r2SCAN ΔSCF gives an O atom (neighbours Ga at 1.87 Å (which has 4 O), Zn at 1.89 Å (4 O), In at 2.06 Å (5 O); 3.23 Å from the defect) at an O vacancy (charge 0; the missing O was bonded to 1 Ga and 3 Zn; nearest metals Zn at 1.7 Å, Ga at 1.8 Å, Zn at 2.2 Å, Zn at 3.3 Å and Zn at 3.5 Å) in low-density a-InGaZnO4 model with ρ = 5.53 g·cm⁻³ (remark: not checked against measurements; a learned potential made the glass) an oxygen 1s core-level binding energy minus its mean value in the film without defects of -0.72 eV.
HSE06-D3(BJ)//r2SCAN+rVV10 gives the etch step (*Ge)2GeF2 + HF(g) + H2O(g) → (*Ge)GeF3 + *GeH + H2O(g) (HF breaking the Ge-Ge back bond, with H2O as the proton's relay; once the site has reacted with 1 HF) on (2×1) Ge(100) with one hydrogen atom chemisorbed on each atom of the surface dimers (computational cell spanning 1.28 nm² in the surface plane) (remark: r2SCAN+rVV10 missed its lab check on barriers; a lower path may exist) an E(TS) − E(adsorbed reactants) of 1.77 eV, a transition-state energy relative to the separated reactants of 0.91 eV and an E(TS) − E(adsorbed products) of 1.16 eV.
HSE06-D3(BJ)//r2SCAN+rVV10 predicts that the etch step (*Si)Si(OH)3 + OH(g) → *Si• + Si(OH)4(g) (OH• breaking the last Si-Si back bond; once the site has reacted with 2 H2O) on Si(111), with one H on each top Si atom (1.15 nm² cell) (remark: not checked against measurements; its electronic state is in doubt) has an E(adsorbed products) − E(separated reactants) of -3.87 eV and an E_des of the gaseous product of 0.51 eV.
optB88-vdW//rev-vdW-DF2 gives cleavage of CHNH* into CH* and NH* on IrSi(011) terminated by Si (axis convention b < a < c) (remark: the same calculation in rev-vdW-DF2 missed its lab check) an activation energy from the adsorbed reactant of 1.72 eV.
transition-state theory on optB88-vdW//r2SCAN+rVV10 gives the reaction [C4H9O3P]H* + Hf(MeCp)2Me(OMe) → [C4H9O3P]Hf(MeCp)2(OMe)* + CH4 (Hf(MeCp)2Me(OMe) = methoxo(methyl)bis(methylcyclopentadienyl)hafnium) at a full inhibitor layer of butylphosphonic acid (bound by BuPO3H2 + OH* → PC4H10O3* + H2O; 3.4 per nm²) on amorphous SiO2 with 4.1 OH per nm² (1.45 nm² cell, gas at 10 Pa) (remark: not checked against measurements; a spectator ligand has slipped on or left its metal; one patch of a glass that a learned potential made; the separated products may be too high; the slab has a lower form; with estimated vibrations) an Arrhenius activation energy for desorption of the gaseous product at 250 °C of 0.97 eV and a log10(k_des/s⁻¹) of the gaseous product at 250 °C of 5.3.
r²SCAN gives an O atom (bonded to 2 Ga and 1 Zn; 2.08 Å from the defect) at interstitial H (charge +1; as a hydroxyl; nearest metals Ga at 2.5 Å, Ga at 2.5 Å, Zn at 2.6 Å, Zn at 2.9 Å and Ga at 3.1 Å) in amorphous Ga-Zn mixed oxide with a molar Ga-to-Zn ratio of 5:1 (remark: such values missed their lab check; a learned potential made the glass) an electric quadrupole coupling constant C_Q of the O-17 nucleus of 5.19 MHz and an electric field gradient asymmetry parameter of 0.36.
r2SCAN+rVV10//rev-vdW-DF2 gives the reaction MoO2I2(g) + H2(g) → Mo(s) + O2(g) + 2 HI(g) (remark: this method missed its lab check, putting depositions too far uphill) an electronic contribution to the reaction energy of 5.38 eV, a reaction free energy ΔG(T = 200 °C, pi = 1 bar for each gas) of 4.66 eV, a reaction free energy ΔG(T = 300 °C, pi = 1 bar for each gas) of 4.53 eV and a reaction free energy ΔG(T = 400 °C, pi = 1 bar for each gas) of 4.40 eV.
HSE06 on r2SCAN geometries gives an O atom (bonded to 2 Ga and 1 Zn at 1.83 to 2.01 Å) in amorphous Ga-Zn oxide (Ga:Zn = 1:1) (defect-free, quenched sample 2) (remark: such values missed their lab check; a learned potential made the glass) an electric quadrupole coupling constant C_Q of the O-17 nucleus of 6.26 MHz.
harmonic transition-state theory on rev-vdW-DF2 gives the surface reaction SiHBr(ads) → SiH(ads) + Br(ads) on C49-TiSi2(021) with Si termination (lattice parameters a < c < b) (remark: this method missed its lab check on barriers) a lg(k_fwd/s⁻¹) at 200 °C of 11.4, a lg(k_fwd/s⁻¹) at 300 °C of 11.6, a lg(k_fwd/s⁻¹) at 400 °C of 11.8 and a log10 of the reverse reaction rate per site in s⁻¹ at unit coverages and 300 °C of 5.3.
rev-vdW-DF2//r2SCAN+rVV10 predicts that the reaction MgCl2(NH3)2* + 2 H* (on O) → Mg vacancy holding 2 H + MgCl2(NH3)2(g) at a top Mg atom (originally bonded to 5 O) on bare MgO(100) (1.41 nm² cell) (remark: not checked against measurements; a state may be metastable) has a desorption energy of the volatile etch product of 2.09 eV.
rev-vdW-DF2 predicts that an ordered monolayer of the thiol C12H23F3S (R-SH → RS* + ½ H2, R = 12,12,12-trifluorododecyl) on pristine (0001) facet of Ru (coverage 4.54 molecules nm⁻², 2 per surface cell) (remark: this kind of calculation missed its lab check; such changes were mostly too negative) has a coating-induced work function change of 0.20 eV.
ωB97X-D3(BJ) gives gaseous TaCl3(OH)⁺ (singlet, cation of: trichloro(hydroxo)tantalum) a Ta–Cl distance (center to ligand) of 2.214 Å, a Ta–O distance of 1.802 Å, a Cl–Ta–Cl angle of 109 degrees and a Cl–Ta–O angle of 110 degrees.
PBE0-D3(BJ)//ωB97X-D3(BJ) predicts that gaseous Mo(NtBu)Cl2 (name: (tert-butylimido)dichloromolybdenum) (remark: not checked against measurements) has a vertical ionisation energy (VIE) of 8.15 eV, an ionization energy (adiabatic) of 7.83 eV and a vertical electron affinity (VEA) of 1.28 eV.
PBE0-D3(BJ)//ωB97X-D3(BJ) gives the gas-phase dissociative ionization e⁻ + LuS → Lu + S⁺ + 2 e⁻ (remark: not checked against measurements; includes a large, rough spin-orbit shift; an atom's spin-orbit lowering may be too small) a thermodynamic threshold (T = 0 K) of 15.66 eV.
RPBE predicts that a single Au atom adsorbed on Rh(111) (unreacted on the surface) (remark: the same calculation in r2SCAN+rVV10 missed its lab check) has a −E_ads, relative to the free atom (positive for stable adsorption) of 2.45 eV.
HISS predicts that an As dangling bond backed by one As atom, one Ga atom and one In atom near the Al2O3 interface with the As-terminated (001) face of In0.5Ga0.5As (site in In0.5Ga0.5As, distance to interface 2 = 1.3 Å, lower (001) face with As termination, next to Al2O3) (remark: one site in one model; shallow levels aren't counted; the defect moves or rebonds away from this site) has a thermodynamically stable charge state for EF at the In0.5Ga0.5As valence band maximum of 1 e and a stable charge state at the CBM of In0.5Ga0.5As of -1 e.
r²SCAN predicts that an O atom (bonded to 1 In and 3 Zn; 3.34 Å from the defect) at interstitial H (charge -1; as H on metal; nearest metals Zn at 1.7 Å, In at 1.8 Å, Ga at 2.8 Å, In at 3.2 Å and Zn at 3.2 Å) in amorphous phase of In-Ga-Zn-O with 1:3:2 cation stoichiometry (remark: not checked against measurements; a learned potential made the glass; the structure isn't a minimum in HSE06; usually not the lowest form at this charge; without the cell's charged background, about 0.2 eV higher per unit of positive charge; with the core hole its sign may differ) has an initial-state ΔBE(O 1s) vs. the O mean in the defect-free film of -0.17 eV and an O 1s binding energy shift in the initial-state approximation, relative to the same atom without the defect of 0.09 eV.
GGA-PBEsol gives interstitial Pt in HfZrO4 (space group Pc) (an ordered alloy, in the lowest form on its migration path) (remark: a rival form or path lies close; not checked against measurements) a relaxation volume in charge state 0 of 21.5 Å³.
PBEsol on HSE06 geometries predicts that a zirconium–oxygen divacancy in monoclinic ZrO2 (space group P21/c) (charge -3, spin 1/2, on the O site with 3 Zr at a mean 2.09 Å, about C1 symmetry, nucleus: Zr with 6 O at 2.04 to 2.26 Å, with the most spin) (remark: not checked against measurements) has an e²qQ/h (⁹¹Zr) of -50.6 MHz.
r²SCAN gives interstitial Ti in baddeleyite-type HfO2 (μ_tot(q = 0) = 0 μB, μ_tot(q = -1) = 1 μB) (remark: the spin is unsure; a lower electronic state was found; such energies were too low in their lab check) an E_abs for electron photoemission to the conduction band from q = -1 (vertical) of 1.09 eV.
RPBE//rev-vdW-DF2 gives breakdown of C2H5 already adsorbed on Al/Ir-terminated IrAl(110) into CH3* and CH2* an activation energy from the adsorbed reactant of 1.70 eV.
rev-vdW-DF2 gives H atom transfer from adsorbed HCN to the Al-terminated Al3Ta(110) surface, leaving CN* (remark: not checked against measurements) a reaction energy with each species adsorbed separately of 0.46 eV.
rev-vdW-DF2 on r2SCAN+rVV10 geometries gives the reaction Si-C + HF → Si-F + H-C of one molecule with one Si-C bond in amorphous SiOCN with 11 at.% H (Si40O40N18C10H14 model) (for one 1.98 Å Si–C bond selected for low product energy, attacked Si coordinated by 3 O and 1 C, leaving C by 2 H and 2 Si, at 101°, 102° and 140° to the breaking bond) (remark: not checked against measurements; the glass is a bond-switching model) a ΔE(free molecule + empty glass → pre-reaction complex) of -0.51 eV.
PBEsol ΔSCF on r2SCAN+rVV10 geometries gives a surface Ru atom (bonded to 6 Al and 4 Ru, and to C of the adsorbate; 0.1 Å above the adsorbate-free surface's top heavy atom; one of 2 alike) beside reacted Co(CO)3(NO) (split into C2CoNO3 (on Al and Ru) and CO (on Ru)) on bare, unpassivated (110) RuAl (1.00 nm⁻² coverage) (remark: its lab check passed, but had no case like this; its calibration, in a metal, may not carry over; other products may be lower) a Ru 3d5/2 BE (vs. EF, one-point calibration to experiment) of 279.04 eV.